Simulation summary

DFT (r2SCAN) predicts that ScZr3Al2 (P-4m2) has a near-Fermi-level density of states (DOS, window half-width ≈ 0.2 eV) of 0.713 states/eV per atom, a Drude ħω_p (rms average over x, y and z) of 2.976 eV, an in-plane Drude plasma frequency of 3.174 eV, a free-carrier plasma energy in the c direction of 2.533 eV, an orientation-averaged ρλ product of 19.67 10⁻¹⁶ Ω m² and a resistivity–mean free path product in the basal plane of 17.19 10⁻¹⁶ Ω m². WC gives TiAl3-type TaPd3 (+3.6% strain along the [100] axis, no transverse cell relaxation) a near-Fermi-level density of states (DOS, window half-width ≈ 0.2 eV) of 0.390 states/eV per atom and an avg. Fermi velocity v_F of 5.010 10⁵ m/s. DFT (r2SCAN) predicts that Fr2WOCl5 (I4mm) (at 4 GPa) has a near-Fermi-level density of states (DOS, window half-width ≈ 0.2 eV) of 0.406 states/eV per atom. DFT (r2SCAN) predicts that Ti6Si2C (P4/mmm, #123) has a near-Fermi-level density of states (DOS, window half-width ≈ 0.2 eV) of 0.949 states/eV per atom. DFT (r2SCAN) predicts that Y2RuCoZn (Imm2) has a near-Fermi-level density of states (DOS, window half-width ≈ 0.2 eV) of 0.703 states/eV per atom. r²SCAN+rVV10 gives NbW4Mo (P3m1, #156) (remark: doubtful) a near-Fermi-level density of states (DOS, window half-width ≈ 0.2 eV) of 0.345 states/eV per atom. rev-vdW-DF2 predicts that Heusler NbRu2Al (biaxial ε_∥ = +0.5%, (001) plane) has a near-Fermi-level density of states (DOS, window half-width ≈ 0.2 eV) of 0.073 states/eV per atom, a strain energy per atom of 1.016 meV/atom and an average of the two in-plane principal stresses (tension taken as positive) of 2.236 GPa. WC gives CaNiSn3 (I4mm, #107) a near-Fermi-level density of states (DOS, window half-width ≈ 0.2 eV) of 0.330 states/eV per atom. rev-vdW-DF2 predicts that MgSn5 (R32, #155) has a near-Fermi-level density of states (DOS, window half-width ≈ 0.2 eV) of 0.532 states/eV per atom. N12 predicts that LuAuGe (P63mc, #186) (-2% strain applied along the [1-100] axis) has a near-Fermi-level density of states (DOS, window half-width ≈ 0.2 eV) of 0.185 states/eV per atom. hybrid DFT (HSE06) gives Sc2NiAg (P4/mmm, #123) a near-Fermi-level density of states (DOS, window half-width ≈ 0.2 eV) of 0.566 states/eV per atom and an avg. Fermi velocity v_F of 6.153 10⁵ m/s. r²SCAN+rVV10 predicts that Mn6N (P-31m, #162) (+1.6% biaxial strain in (0001), no Poisson relaxation) has a near-Fermi-level density of states (DOS, window half-width ≈ 0.2 eV) of 1.051 states/eV per atom, a strain energy per atom of 11.11 meV/atom and an average of the two in-plane principal stresses (tension taken as positive) of 10.74 GPa.